DFT results

## Cu2TeI5Br in P1
PET-OMat-S+D3(BJ) (machine-learned potential) results
heat of formation: -0.40 eV atom⁻¹

## MgHgZn3S3Te2 in Cm
optPBE-vdW results
heat of formation: -0.69 eV atom⁻¹

## PdNiCuGa in I-4m2
optB88-vdW results
heat of formation: -0.30 eV atom⁻¹

## TaNbWCu in P4mm
r2SCAN+SOC results
heat of formation: 0.06 eV atom⁻¹